Calculated properties

crystal & system & method & remark & result \\
\hline
4H-silicon carbide & P-for-C substitution complexed with a vanadium-for-Si substitution, 4H structure, defect charge +1, electron spin 1/2, C and Si lattice sites both quasicubic, nearly Cs-symmetric & DD-PBE0 on HSE06 geometries & - & summed spin population Σρ(C) 0.01 electrons; summed spin population Σρ(P) 0.00 electrons; summed spin population Σρ(Si) 0.06 electrons; summed spin population Σρ(V) 0.93 electrons \\
monoclinic hafnium oxide & C$_{\mathrm{O}}$-Nb$_{\mathrm{Hf}}$ pair, 0 charge state, spin-1/2, at the O site with 4 Hf neighbors at an average distance of 2.20 Å, near-C1 symmetry & hybrid DFT (HSE06) & this charge is never the stable one & summed spin population Σρ(C) 0.70 electrons; summed spin population Σρ(Hf) 0.10 electrons; summed spin population Σρ(Nb) -0.01 electrons; summed spin population Σρ(O) 0.22 electrons \\